Simulation summary

## two-thirds H-terminated, one-third I-terminated Si(111) surface held at −2% strain
DFT-HSE06 results
ionisation potential: 5.20 eV
χ: 4.29 eV

## PbCdAs4P10 (space group Pnma, no. 62)
DFT-r2SCAN results
average volume per atom: 24.2 Å³ per atom

## Pt2B2O (space group I4/mmm)
DFT-PBE results
theoretical density: 9.94 g/cm^3
cohesive energy per atom: 6.25 eV per atom
DOS at the Fermi level: 0.05 per eV per atom

## cesium sodium tungsten oxide CsNaWO4 (space group I-4, no. 82)
DFT-r2SCAN results
formation energy from the elements: -2.33 eV per atom

## MgZnSe2 on +0%-strained Ga3InAs4 (anion first)
HSE06 with PBE spin-orbit shift and PBE potential alignment results
remark: positive if it keeps its carrier in the second material
ΔEv: 1.05 eV
conduction band offset (CBO): 0.903 eV

## PaAl4 intermetallic (space group P4/mmm, no. 123)
DFT-r2SCAN results
calculated bandgap energy: 0.00 eV

## strontium ruthenium arsenide SrRu2As2 (space group I4/mmm, no. 139)
DFT-PBE results
magnetic moment: 0.00 μ_B/atom

## MoS2:Nb ([Nb] = 10^19 cm⁻³, growth temperature 1100 °C, anion share 0.6)
r²SCAN results
remark: in holes, at the solubility limit
doping limit in cm⁻³ (log10): 20.75